Calculated properties

P-3m1 PtSe2(0001) on F-43m GaAs(110) by r²SCAN+rVV10 with HSE06 band edges (remark: this method failed a lab check: a barrier's change between two metals on one substrate) → n-type barrier height 0.84 eV, p-type barrier height 0.47 eV
junction between CaHf0.25Zr0.75O3 and Ba0.5Sr0.5Sn0.5Ti0.5O3, (001) orientation, at the in-plane lattice constant of SrTiO3 by a dielectric-dependent hybrid + SOC → hole barrier from CaHf0.25Zr0.75O3 into Ba0.5Sr0.5Sn0.5Ti0.5O3 0.050 eV, calculated energy gap of CaHf0.25Zr0.75O3 6.301 eV, calculated energy gap of Ba0.5Sr0.5Sn0.5Ti0.5O3 5.354 eV
rhombohedral BaTiF6(11-20) deposited on cubic NaBr(110) by r²SCAN+rVV10 → interface separation energy 0.24 J m-2, shortest interatomic distance across the interface 2.36 Å, interface dipole potential step ΔV -0.21 eV
cubic CoGa(110) deposited on rhombohedral AgScO2(0001) by r²SCAN+rVV10 (remark: this method failed a lab check: work of separation) → interface separation energy 1.94 J m-2
junction between β-AlGaO3 and β-Ga0.5Al1.5O3, (010) orientation, at the in-plane lattice constant of β-AlGaO3 by a dielectric-dependent hybrid + SOC → electron barrier from β-AlGaO3 into β-Ga0.5Al1.5O3 0.406 eV, calculated energy gap of β-AlGaO3 6.405 eV, calculated energy gap of β-Ga0.5Al1.5O3 6.927 eV
hexagonal Zr3Al3C5(0001) contact to tetragonal InGaAs2(112) [zincblende (110)] by r²SCAN+rVV10 with HSE06 band edges (remark: this method failed a lab check: a barrier's change between two metals on one substrate) → n-type barrier height 0.41 eV, p-type barrier height 0.14 eV
Fd-3m ZrMo2(111) on Pbcm PbO(100) by r²SCAN+rVV10 with HSE06 band edges (remark: this method failed a lab check: a barrier's change between two metals on one substrate) → n-type barrier height 0.51 eV, p-type barrier height 2.39 eV
L12 TmIn3(110) deposited on orthorhombic SrHfO3(001) by r²SCAN+rVV10 → shortest interatomic distance across the interface 2.08 Å, interface dipole potential step ΔV 0.85 eV
amorphous Ge0.7Zr0.3O2 on GaN by DFT-r2SCAN (remark: a learned potential made the glass) → dielectric film density 3.943 g/cm³, ε∞ of the gate dielectric 2.972
Cd3Nb gate on a-Al2O3 by DFT-r2SCAN (remark: a learned potential made the glass; this method failed a lab check: effective work function on HfO₂) → effective work function of the metal on the dielectric 3.901 eV
orthorhombic PbBr2(100) deposited on cubic BAs(100) by r²SCAN+rVV10 → interface separation energy 0.94 J m-2, shortest interatomic distance across the interface 2.08 Å, interface dipole potential step ΔV 0.23 eV
α-Tl(10-10) deposited on tetragonal Ba2HfS4(001) by r²SCAN+rVV10 → shortest interatomic distance across the interface 2.98 Å, interface dipole potential step ΔV 0.44 eV
crystalline RuZn gate on a-ZrO2, with 2 interfacial O atoms per nm² by r²SCAN with HSE06 band edges (remark: a learned potential made the glass; doubtful) → p-type barrier height 3.279 eV
junction between Sr0.5Ba0.5HfO3 and LaYO3, (001) orientation, at the in-plane lattice constant of LaYO3 by a dielectric-dependent hybrid + SOC (remark: this method failed a lab check: barrier for electrons) → electron barrier from Sr0.5Ba0.5HfO3 into LaYO3 1.238 eV
AgMg(110) on CaMoO4(112) (scheelite structure) by r²SCAN+rVV10 with HSE06 band edges → n-type barrier height 0.46 eV
tetragonal LuVO4(110) deposited on orthorhombic CaSc2O4(001) by r²SCAN+rVV10 → interface separation energy 1.52 J m-2, shortest interatomic distance across the interface 1.80 Å, interface dipole potential step ΔV 1.40 eV